Simulation summary

Formula, System, Method, Remark, Density [g/cm³], Mean distance to the nearest neighbour [Å], Shortest distance from K to its first shell of neighbours [Å], Longest distance from K to its first shell of neighbours [Å], Strain normal to the (001) plane [%], experimental value
cubic perovskite KNiF3, (001)-plane biaxial strain: +0.8%, GGA-PBEsol, doubtful, 4.119, 2.143, 2.798, 2.818, -0.580, "unstrained KNiF3 (cubic perovskite, Pm-3m): density = 3.986 g/cm³ (298 K, X-ray density)"